DFT results

r²SCANh predicts that AsGe<sub>16</sub>MoSi<sub>31</sub>Sn<sub>15</sub> (P1) has a density of 4.32 g/cm3 and an energy above the lowest-energy combination of other phases of 161 meV/atom.